Simulation summary

formula & case & theory & remark & Fermi contact term for ⁶⁹Ga [MHz] & axial hyperfine coupling constant b of ⁶⁹Ga (with A∥ = a + 2b) [MHz] \\
\hline
alpha-gallium mononitride & Ir interstitial defect, charge +2, spin 1/2, about Cs symmetry, nucleus: Ga with 4 N at 1.89 to 2.12 Å and 1 Ir at 2.54 Å, 2.54 Å from the atom with the most spin & HSE06 & this charge is never the stable one; the isotropic part lacks core polarization & -53.3 & 1.55 \\
monoclinic gallium sesquioxide & Se-on-O substitution, charge +1, spin 1/2, on the O site with 3 Ga at a mean 1.91 Å, about C1 symmetry, nucleus: Ga with 5 O at 1.91 to 2.07 Å and 1 Se at 2.51 Å, 2.51 Å from the atom with the most spin & HSE06 & this charge is never the stable one; the isotropic part lacks core polarization & 31.8 & 11.6 \\